Calculated properties

formula & system & theory & remark & result \\
\hline
aqueous Ge-Si scission with F⁻ as the etching species (GeF$_{3}$-SiH$_{3}$ cluster for SiGe) & 3 further explicit waters, etchant at 1 mol/L, associative path & ωB97M-V/SMD//B3LYP-D4 & this method missed its lab check; ωB97M-V's barriers for Ge and SiGe are far above those from measured etch rates & maximum Gibbs energy rise from the reactants or any minimum to a later transition state at 25 °C 160.0 kJ/mol; per-bond log10 TST rate (rate in s⁻¹) for 1 M etchant at T = 25 °C -15.2; log k$_{2}$ (Eyring, per bond, k$_{2}$ in M⁻¹ s⁻¹, 25 °C, infinite dilution) -12.5 \\
the aqueous cleavage of the Zn-O bond of Zn(OH)(H2O)2-OIn(OH)2(H2O) (a cluster model of an oxide of In, Ga, Zn or Sn, such as IGZO or ITO) by HCl & 3 further explicit waters, etchant at 1 mol/L, its parts already together, a path on which the metal first binds the new group & r2SCAN-D4/SMD//B3LYP-D4 & this method missed its lab check; the metal has fewer neighbors than in many solids, so may react far more easily than its film; the metal may hold too few waters; ωB97M-V's barriers on metals are below measured ones; forms with a further bridge, which can be much lower, were left out & maximum Gibbs energy rise from the reactants or any minimum to a later transition state at 25 °C 27.6 kJ/mol; log10 k (Eyring, per bond, k in s⁻¹, 25 °C, 1 M preassociated etchant) 8.0 \\
aqueous-phase scission of the scandium–oxygen bond in Sc(OH)F(H$_{2}$O)-OSc(OH)$_{2}$(H$_{2}$O) (a molecular model for Sc$_{2}$O$_{3}$) by HCl & 3 further explicit waters, etchant at 1 mol/L, its parts already together, a path on which the metal first binds the new group & PBE0-D3(BJ)/SMD//B3LYP-D4 & this method missed its lab check; the metal has fewer neighbors than in many solids, so may react far more easily than its film; the metal may hold too few waters; ωB97M-V's barriers on metals are below measured ones; forms with a further bridge, which can be much lower, were left out & maximum Gibbs energy rise from the reactants or any minimum to a later transition state at 25 °C 50.0 kJ/mol; log10 k (Eyring, per bond, k in s⁻¹, 25 °C, 1 M preassociated etchant) 4.0 \\
oxidative attack of H$_{2}$O$_{2}$ on the Si–Si bond of Si(OH)$_{3}$–SiH$_{3}$ (a cluster representing silicon) in water & no further explicit waters, etchant at 1 mol/L, an alternative to the lowest path found, one-step oxidation & DLPNO-CCSD(T)/CBS//B3LYP-D4 plus ωB97M-V/SMD solvation & this method missed its lab check; a closed shell was kept, though an open one is lower & maximum Gibbs energy rise from the reactants or any minimum to a later transition state at 25 °C 130.2 kJ/mol \\
aqueous oxidation of the Ge-Ge bond of GeH3-GeH3 (a cluster model of germanium) by H2O2 & 3 further explicit waters, etchant at 1 mol/L, one-step oxidation & ωB97M-V/C-PCM//B3LYP-D4 & this method missed its lab check; B3LYP-D4 and ωB97M-V disagree, so the saddle may be misplaced; probably too high, as this functional overestimates saddles with a long O-O bond; ωB97M-V's barriers for Ge and SiGe are far above those from measured etch rates & maximum Gibbs energy rise from the reactants or any minimum to a later transition state at 25 °C 182.9 kJ/mol; per-bond log10 TST rate (rate in s⁻¹) for 1 M etchant at T = 25 °C -19.2 \\
aqueous-phase Si–N bond cleavage by H2O, aided by ethylenediamine, in the SiN_x model cluster Si(NH$_{2}$)$_{3}$-NHSiH$_{3}$ & 3 further explicit waters, etchant at 1 mol/L, associative path & LC-ωPBE-D3(BJ)/SMD//B3LYP-D4 & this method missed its lab check; probably overstates the barrier, as another protonated group would leave first; ωB97M-V's Si-N barriers are far below those from measured etch rates & maximum Gibbs energy rise from the reactants or any minimum to a later transition state at 25 °C 65.5 kJ/mol; per-bond log10 TST rate (rate in s⁻¹) for 1 M etchant at T = 25 °C 1.3 \\
aqueous-phase Si–C bond cleavage by H2O in Si(OH)$_{3}$-CH$_{2}$SiH$_{3}$ (SiC or SiCO cluster model) & 1 further explicit water, in pure water, an alternative to the lowest path found, dissociative path & LC-ωPBE-D3(BJ)/SMD//B3LYP-D4 & this method missed its lab check; rough, as a constrained structure stands in for a saddle & maximum Gibbs energy rise from the reactants or any minimum to a later transition state at 25 °C 213.7 kJ/mol \\
H$_{2}$PO$_{4}$⁻-mediated Ta–O bond scission in the Ta$_{2}$O$_{5}$ model cluster TaO(OH)$_{2}$-OTaO(OH)$_{2}$ in water & 3 further explicit waters, etchant at 1 mol/L, an alternative to the lowest path found, a path on which the metal first binds the new group & PBE0-D3(BJ)/SMD//B3LYP-D4 & this method missed its lab check; rough, as a constrained structure stands in for a saddle; the metal has fewer neighbors than in many solids, so may react far more easily than its film; the metal may hold too few waters; ωB97M-V's barriers on metals are below measured ones; forms with a further bridge, which can be much lower, were left out & maximum Gibbs energy rise from the reactants or any minimum to a later transition state at 25 °C 59.7 kJ/mol \\